Simulation summary

Formula; Space group; Case; Functional; Remark; ΔE_f [eV]
MnAu2Al; P4/mmm; neutral Mn vacancy, 32-atom cell, from the pure elements; r2SCAN+rVV10; "not the ground state; doubtful: it includes the strain energy of another functional's geometry"; 0.92
triclinic Ca3IrSn3; P-1; V_Ca (q = 0) defect (8-fold site), 28-atom cell, from the pure elements; GGA-PBEsol; -; 2.91
cubic CsMnCl3; -; V_Cl (q = 0) defect, 40-atom cell, from the pure elements; r²SCAN; doubtful: it includes the strain energy of another functional's geometry; 4.64
trigonal Fe2Ni7; P-31m; V_Ni (q = 0) defect (next to 6 Fe and 6 Ni), 27-atom cell, Ni-rich; PET-OMat-S (machine-learned potential); -; 1.70